With SOGGA, we obtain for BaPd2Ga (10-10) (R-3m) (film thickness 7.6 Å) (remark: doubtful) an average DOS within approximately ±0.2 eV of the Fermi level of 0.655 states/eV per atom.
With r²SCAN+SOC, we obtain for SrPdSb (I4_1md) an average DOS within approximately ±0.2 eV of the Fermi level of 0.403 states/eV per atom.
With HSE, we obtain for CaPtSiGe2 (I4mm) an average DOS within approximately ±0.2 eV of the Fermi level of 0.277 states/eV per atom.
With HSE, we obtain for the (10-11) surface of NiCu8Ga6 (R-3) (11.0 Å film) an average DOS within approximately ±0.2 eV of the Fermi level of 0.265 states/eV per atom.
With HSE, we obtain for the (11-20) surface of FeIr2Pd (R-3m) (8.1 Å film) an average DOS within approximately ±0.2 eV of the Fermi level of 0.643 states/eV per atom, a near-E_F spin polarization of 1.70 % and a largest atomic spin magnetic moment of 3.508 μ_B.
Calculations on Ca2Pd (P-62m) with r²SCAN yield an average DOS within approximately ±0.2 eV of the Fermi level of 0.498 states/eV per atom.
Calculations on MnNi3 (100) (I4/mmm) (film thickness 5.3 Å) with r²SCAN yield an average DOS within approximately ±0.2 eV of the Fermi level of 0.835 states/eV per atom, a near-E_F spin polarization of -62.71 % and a largest atomic spin magnetic moment of 4.077 μ_B.
With OFR2, we obtain for Y2SiSe (R-3m) an average DOS within approximately ±0.2 eV of the Fermi level of 0.200 states/eV per atom and a ⟨v_F⟩ of 4.732 10⁵ m/s.
With GGA-PBEsol, we obtain for PbTe3 (P4/nmm) an average DOS within approximately ±0.2 eV of the Fermi level of 0.512 states/eV per atom.
With HSEsol, we obtain for Pt2AuAg8 (001) (C2/m) (film thickness 12.2 Å) an average DOS within approximately ±0.2 eV of the Fermi level of 0.257 states/eV per atom.
With r²SCAN+SOC, we obtain for Zn2ZrGe2 (Cmcm) an average DOS within approximately ±0.2 eV of the Fermi level of 0.275 states/eV per atom.
With r²SCAN, we obtain for a (10-10) film of Ta2NbP3 (film thickness ca. 10 Å, Miller–Bravais indices {11-20} in the hexagonal parent, Ti substitution at the outermost Ta positions) an average DOS within approximately ±0.2 eV of the Fermi level of 0.619 states/eV per atom.
With vdW-DF-cx, we obtain for ZrGe (010) (Cmcm) (film thickness 20.1 Å) an average DOS within approximately ±0.2 eV of the Fermi level of 0.524 states/eV per atom.
With r²SCAN, we obtain for the (101) surface of MgZr5Zn4 (P4/mmm) (13.0 Å film) an average DOS within approximately ±0.2 eV of the Fermi level of 0.759 states/eV per atom.
With HSE, we obtain for MnPt3 (0001) (P6_3/mmc) (film thickness 9.0 Å) an average DOS within approximately ±0.2 eV of the Fermi level of 0.507 states/eV per atom, a near-E_F spin polarization of -10.09 % and a largest atomic spin magnetic moment of 4.442 μ_B.
Calculations on CaMgGa3 (I-4m2) with r²SCAN-L yield an average DOS within approximately ±0.2 eV of the Fermi level of 0.233 states/eV per atom.
With r²SCAN, we obtain for the (110) surface of PtAg5 (P4/mmm) (6.0 Å film) (remark: doubtful) an average DOS within approximately ±0.2 eV of the Fermi level of 0.404 states/eV per atom.
With r²SCAN, we obtain for MnAl5 (10-10) (P6_322) (film thickness 8.2 Å) (remark: doubtful) an average DOS within approximately ±0.2 eV of the Fermi level of 0.553 states/eV per atom.
Calculations on SrRh2Sn2 (100) (I4/mmm) (film thickness 8.8 Å) with HISS yield an average DOS within approximately ±0.2 eV of the Fermi level of 0.359 states/eV per atom.
With r²SCAN, we obtain for a (11-20) film of NiAuSnSb (about 10 Å thick (on the ordered crystal's own axes), with Ge for the outermost Sn) an average DOS within approximately ±0.2 eV of the Fermi level of 0.521 states/eV per atom.
With r²SCAN, we obtain for PtAuAg2 (010) (C2/m) (film thickness 7.1 Å) (remark: doubtful) an average DOS within approximately ±0.2 eV of the Fermi level of 0.347 states/eV per atom.
With mBEEF, we obtain for ZrPt7Ge2 (100) (I4/mmm) (film thickness 4.0 Å) an average DOS within approximately ±0.2 eV of the Fermi level of 0.642 states/eV per atom.
Calculations on a (100) film of TaGeSb (thickness ≈ 7 Å, indices referred to the ordered cell) with GGA-PBEsol yield an average DOS within approximately ±0.2 eV of the Fermi level of 0.787 states/eV per atom.
With HSEsol, we obtain for Fe2Co (11-20) (P-6m2) (film thickness 6.1 Å) an average DOS within approximately ±0.2 eV of the Fermi level of 0.295 states/eV per atom, a near-E_F spin polarization of -27.16 % and a largest atomic spin magnetic moment of 3.238 μ_B.
With WC, we obtain for Y2CuTe (Cmcm) an average DOS within approximately ±0.2 eV of the Fermi level of 0.644 states/eV per atom.
Calculations on Y5RhPd4 (101) (P4/mmm) (film thickness 10.1 Å) with GGA-PBEsol yield an average DOS within approximately ±0.2 eV of the Fermi level of 0.568 states/eV per atom.
With HISS+SOC, we obtain for a (101) film of HfPt2 (~13 Å thick ({301} of the parent tetragonal lattice), outermost Pt replaced by Pd) an average DOS within approximately ±0.2 eV of the Fermi level of 0.313 states/eV per atom.
With optB88-vdW, we obtain for La2IrRhB2N2 (001) (P-4m2) (film thickness 15.0 Å) an average DOS within approximately ±0.2 eV of the Fermi level of 0.240 states/eV per atom.
Calculations on Sc3Co2Zn (101) (P4/mmm) (film thickness 11.8 Å) with vdW-DF yield an average DOS within approximately ±0.2 eV of the Fermi level of 0.879 states/eV per atom.
Calculations on AgSb3 (11-20) (R-3m) (film thickness 12.6 Å) with r²SCAN+D3(BJ) (remark: doubtful: the cell's symmetry or starting geometry may have kept it from a lower structure) yield an average DOS within approximately ±0.2 eV of the Fermi level of 0.574 states/eV per atom.
With DFT-LDA, we obtain for the (100) surface of CaIr2SiGe (I4mm) (4.1 Å film) an average DOS within approximately ±0.2 eV of the Fermi level of 0.658 states/eV per atom.
Calculations on BaPd2Ge (11-20) (R-3m) (film thickness 4.4 Å) with r²SCAN yield an average DOS within approximately ±0.2 eV of the Fermi level of 0.282 states/eV per atom.